Q: What does r²SCAN+rVV10 give for amorphous Hf42Ti31Al15Zr12 oxide (remark: a learned potential made the glass; this method failed its lab check; its conductivities tend to be low)?
A: The thermal conductivity at 300 K from Allen-Feldman theory is 0.930 W/m·K and the heat diffusivity at 300 K is 0.364 mm²/s.

Task: estimate the r²SCAN+rVV10 result for amorphous Si0.298C0.649N0.053:H (6 at.% H, 2.060 g/cc) (remark: a learned potential made the glass).
Answer: cv (harmonic, 100 K) 0.209 J g⁻¹ K⁻¹, cv (harmonic, 150 K) 0.381 J g⁻¹ K⁻¹, cv (harmonic, 200 K) 0.541 J g⁻¹ K⁻¹, cv (harmonic, 250 K) 0.682 J g⁻¹ K⁻¹, cv (harmonic, 300 K) 0.802 J g⁻¹ K⁻¹ and cv (harmonic, 400 K) 0.990 J g⁻¹ K⁻¹